{"formula": "a-Si0.95B0.05O0.625N0.9", "xc": "r2SCAN+rVV10", "remark": "a learned potential made the glass", "⟨Z*⟩ of B [e]": 2.10, "⟨Z*⟩ of N [e]": -2.28, "⟨Z*⟩ of O [e]": -1.91, "⟨Z*⟩ of Si [e]": 3.30}
{"formula": "amorphous Sn57Zn43 oxide", "xc": "r2SCAN+rVV10", "remark": "a learned potential made the glass", "⟨Z*⟩ of O [e]": -2.07, "⟨Z*⟩ of Sn [e]": 4.05, "⟨Z*⟩ of Zn [e]": 2.20}
{"formula": "a-Al25Si12.5O62.5", "xc": "r2SCAN+rVV10", "remark": "a learned potential made the glass", "⟨Z*⟩ of Al [e]": 2.79, "⟨Z*⟩ of O [e]": -1.76, "⟨Z*⟩ of Si [e]": 3.23}
{"formula": "a-Si0.66La0.34O1.447N0.255", "xc": "r2SCAN+rVV10", "remark": "a learned potential made the glass", "⟨Z*⟩ of La [e]": 3.99, "⟨Z*⟩ of N [e]": -2.35, "⟨Z*⟩ of O [e]": -2.00, "⟨Z*⟩ of Si [e]": 3.23}